Simulation summary

Compound & Case & Theory & Remark & log10 of the site-normalized net reaction rate in s⁻¹ at 150 °C, with competing channels neglected & log10 of the site-normalized net reaction rate in s⁻¹ at 250 °C, with competing channels neglected & log10 of the site-normalized net reaction rate in s⁻¹ at 350 °C, with competing channels neglected & log10 of the site-normalized net reaction rate in s⁻¹ at 450 °C, with competing channels neglected \\
\hline
alpha-cristobalite SiO$_2$(101) with a surface Cl concentration of 4.9 atoms nm⁻² & reaction MoOCl4 → MoOCl4(Cl)* (in which the surface's Si-Cl bond parts, with what it took from the surface in brackets), 10 Pa gas pressure, 1.63 nm² cell & transition-state theory on ωB97M-V//r²SCAN+rVV10 & r2SCAN+rVV10 missed its lab check on sticking probabilities; the product can fall back, so it assumes a further step that takes 1 s & -17.8 & -17.0 & -16.5 & -16.1 \\